Calculated properties

[rev-vdW-DF2] reaction Mo(PhMe)* + O* → Mo(cyclo[C(CH2)CHCHCHCHCH])* + OH* on Mo(110) (remark: this method missed its lab check; the barrier may be far too high, as the path may not begin at the reactant's lowest pose): ΔE‡ from the separately adsorbed reactants = 2.01 eV
[rev-vdW-DF2] the reaction CH3C(C)C(CH)CH2* + O* → CH3C(C)C(C)CH2* + OH* on Ru(10-15) (remark: this method missed its lab check): ΔE‡ from the separately adsorbed reactants = 1.40 eV